We ran vdW-DF2 on a (110)-oriented lutetium pyrogermanate surface (C2/m) (5.4 Å slab) and found that its E_vac − E_VBM is 6.86 eV.

We ran HSE on a (11-20)-oriented CuAuBa2As2 surface (P-6m2) (6.6 Å slab) and found that its E_vac − E_VBM is 3.72 eV.

When a (010)-oriented ZnBa2NAs surface (P21/m) (8.3 Å slab) is calculated with r²SCAN, the E_vac − E_VBM is 2.93 eV.

When a (110)-oriented Sn2Pb3SeTe4 surface (I4/mmm) (12.6 Å slab) is calculated with GGA-PBEsol, the E_vac − E_VBM is 4.16 eV.

We ran mBEEF on a (001)-oriented AgScTe2 surface (P-421m) (9.1 Å slab) and found that its E_vac − E_VBM is 5.68 eV.

We ran HSE on a (110)-oriented AcOH surface (F-43m) (10.3 Å slab) and found that its E_vac − E_VBM is 4.76 eV.

We ran HSE on the (100) surface of Al6AsSb5 (C2) (6.4 Å film) and found that its E_vac − E_VBM is 5.47 eV.

When a Te dopant on a Se site (site 1 of 6) in a sheet of Mo4WS4Se6 (sublattice concentration 1/12) is calculated with HISS (remark: doubtful), the E_vac − E_VBM is 6.23 eV.